Computed values

According to r2SCAN, a MgSn2O3(001) slab (Pnma) (terminated by Sn over O) has an E_surf of 0.52 J m⁻².

At the r²SCAN with HSE06 band edges level, Nd on the Dy site (Nd_Dy) in monoclinic Dy2O3 (C2/m) (site 4i at 0.14 0 0.49, in the growth that favours it most) (remark: further charges may be stable) shows a formation energy at the VBM for charge state +2 of -0.20 eV, a formation energy at the VBM for charge state +1 of -0.63 eV and a formation energy at the VBM for charge state 0 of 0.03 eV.

According to HSE06, the Ca-Zn pair (Ca_Al–Zn_Al) in alpha-Al2O3 (R-3c) has an E(0/-1) - E_VBM of 1.30 eV, an E_CBM - E(0/-1) of 6.80 eV, an E(-1/-2) - E_VBM of 1.91 eV and an E_CBM - E(-1/-2) of 6.19 eV.

At the r²SCAN with HSE06 band edges level, Ti on the Nb site (Ti_Nb) in fergusonite YNbO4 (remark: further charges may be stable) shows a ZPL (e⁻ capture at q = 0) of 4.14 eV, a Franck–Condon relaxation energy on electron trapping by the 0 charge state of 1.17 eV, a mean phonon energy E_ph for capture of an electron by the 0 charge state of 53 meV, a lower limit of the Huang-Rhys parameter for electron capture at q = 0 of 22.3, a classical NMP barrier (e⁻ capture, initial charge state 0) of 1.88 eV and a vertical emission energy for radiative electron capture by the 0 state of 2.97 eV.

According to r2SCAN, the (101) surface of Y5Al2Sb (I4/mcm) (ending in half a plane of Y over Y and Al) has a perpendicular relaxation of the outermost yttrium atoms away from the slab's central plane of -0.22 Å.

At the r2SCAN level, the Ga-O pair (Ga_As–O_As) in zinc-blende GaAs shows an E(+1/0) - E_VBM of 0.09 eV and an E(0/-1) - E_VBM of 0.30 eV.

According to HSE06, Mn on In's site in YInO3 (P63cm) (remark: further charges may be stable) has an E(+2/+1) - E_VBM of 0.29 eV, an E_CBM - E(+2/+1) of 3.30 eV, an E(+1/0) - E_VBM of 0.75 eV, an E_CBM - E(+1/0) of 2.84 eV, an E(0/-1) - E_VBM of 3.00 eV and an E_CBM - E(0/-1) of 0.59 eV.

According to r2SCAN, a neutral Fe vacancy defect (Vac_Fe) in FeCo7 (Fmmm) (Fe-rich) has a formation energy without structural relaxation of 2.04 eV and a net magnetic moment change Δμ of -2.2 μ_B.

According to r2SCAN, a La2Co3(010) slab (Cmce) (terminated by La over Co) has a half the trace of the surface stress tensor (tensile positive) of 0.5 N/m.

At the r²SCAN+U level, a hexagonal perovskite Ba3Cr2WO9(11-20) slab (terminated by 2 O over O) shows a height of occupied surface states above the valence-band maximum (VBM) of 0.18 eV, an unoccupied surface-state depth (E_c − E_ss) of 0.28 eV and a half the trace of the surface stress tensor (tensile positive) of 0.3 N/m.

At the r2SCAN level, a (310)-oriented surface of K3O(NO2) (I4cm) (terminated by K over K2O2, from the bulk band edges) shows an electron affinity χ of 1.88 eV.

According to r²SCAN with HSE06 band edges, Cr on Ca's site in Sr4CaO5 (I4/m) (remark: further charges may be stable) has an emission linewidth at 300 K for electron capture by the +2 charge state of 0.80 eV.

At the r²SCAN+rVV10 level, a CsGaTe2(001) slab (C2/c) (terminated by 2 Te over Cs, from the bulk band edges) shows an electron affinity χ of 2.55 eV.

According to r2SCAN, the (01-12) surface of BaMg(CO3)2 (R-3m) (ending in O over C, 2 O and BaMg) has a perpendicular relaxation of the outermost oxygen atoms away from the slab's central plane of -1.46 Å.

According to r2SCAN, a ZrAuIn(100) slab (F-43m) (terminated by a half layer of Au over ZrIn) has a perpendicular relaxation of the outermost gold atoms away from the slab's central plane of -0.32 Å.

At the r2SCAN level, a SrB4O7(110) slab (Pmn2_1) (terminated by SrO over O) shows an E_surf of 1.09 J m⁻².

At the r²SCAN with HSE06 band edges level, a Cl-on-F antisite defect (Cl_F) in matlockite-type SrClF (in the growth that favours it most) (remark: further charges may be stable) shows a defect formation energy at mid-gap of 1.10 eV.

According to r²SCAN with HSE06 band edges, O on the N site (O_N) in CuSCN (P6_3mc) (in equilibrium with the phases into which the crystal would decompose) has a defect formation energy at mid-gap of 1.31 eV.

At the r²SCAN+U+rVV10 level, Ag2MnCl6 (R-3) shows a V/N of 21.7 Å³/atom.

At the DD-RSH-CAM level, a C vacancy defect (Vac_C) in C17H17NO4Zn (C2) (site 4c at 0.02 0.75 0.28) shows an E(0/-2) - E_VBM of 6.30 eV and an E_CBM - E(0/-2) of 0.68 eV.

According to HSE06, a ZnNi(CN)4(111) slab (P4_2/mcm) (terminated by a half layer of Ni over ZnCN, from the bulk band edges) has an ionization potential of 8.37 eV.

At the r²SCAN+rVV10 with HSE06 band edges level, In on the Cd site (In_Cd) in Cd2TeSe (P-4m2) shows an E(+1/0) - E_VBM of 1.34 eV and an E_CBM - E(+1/0) of 0.01 eV.

At the r²SCAN with HSE06 band edges level, a S-on-F antisite defect (S_F) in AcSF (P4/nmm) (remark: further charges may be stable) shows an E(+3/+1) - E_VBM of 0.27 eV, an E_CBM - E(+3/+1) of 2.64 eV, an E(+1/-1) - E_VBM of 1.23 eV and an E_CBM - E(+1/-1) of 1.69 eV.

According to r²SCAN with HSE06 band edges, La on Sr's site in SrCu2O2 (I41/amd) has an E(+1/-1) - E_VBM of 3.04 eV and an E_CBM - E(+1/-1) of 0.15 eV.